Simulation summary

compound & space group & case & theory & remark & result & observed \\
\hline
trigonal LiNaSe$_2$Zn & P3m1 & - & TASK & - & harmonic mean of the directional hole effective masses 0.761 m_e & - \\
Pb$_4$MnSe$_2$Te$_3$ & #107 & - & r2SCAN & not the ground state & CBM effective mass 0.31 m_e & - \\
TiCoPtAl & #216 & - & r2SCAN-L & - & E$_f$ -0.81 eV/atom & - \\
alpha-zinc pyrovanadate & #15 & with the lattice vectors of Ni$_2$V$_2$O$_7$ & r2SCAN & doubtful & CBM effective mass 2.59 m_e & - \\
CsNaCd$_2$P$_2$ & #99 & - & HSE06 & - & calculated energy band gap 0.84 eV & - \\
Ni2CuSn & Fm-3m & +3% uniaxial strain along [110], other dimensions held & r2SCAN & - & mean nearest-neighbour distance 2.557 Å; smallest first-neighbour distance of tin 2.571 Å; longest Sn bond length in the first coordination shell 2.605 Å & - \\
Pd$_5$SnGa & #123 & - & PET-OMAD-S (machine-learned potential) & - & atomic volume 15.8 Å^3/atom & - \\
BaLaS$_2$Cl & #129 & - & HSE06 & - & calculated minimum vertical band gap 1.112 eV & - \\
WSnSeS$_3$ & - & two-dimensional crystal, with the lattice vectors of WReSeS$_3$ & r2SCAN & - & mean nearest-neighbour distance 2.490 Å; geometric thickness (center to center of the outermost atoms) 4.320 Å; average of the 6 shortest interatomic distances from the Sn site 2.633 Å & - \\
lead tetroxide (Pb$_3$O$_4$) & #55 & (001) in-plane biaxial strain of -0.5% & r2SCAN & - & calculated energy band gap 1.33 eV & Pb3O4 (P42/mbc): band gap 2.1 eV (n-type) \\
VW$_3$Se$_8$ & #44 & - & r2SCAN+D3(BJ) & - & density 8.397 g/cm3; mean nearest-neighbour distance 2.510 Å; a-axis length 3.305 Å; unit-cell parameter b 25.79 Å; c-axis length 5.729 Å; average of the 6 shortest interatomic distances from the V site 2.484 Å & - \\
SnPb$_2$TeO$_4$Br$_2$ & #38 & - & r2SCAN+SOC & - & calculated energy band gap 1.58 eV & - \\